[PBEsol] tetragonal tungsten hemiboride in I4/mcm, point defect Al_W, substituted fraction x = 1/16: near-Fermi-level density of states (DOS, window half-width ≈ 0.4 eV) = 0.478 states/eV per atom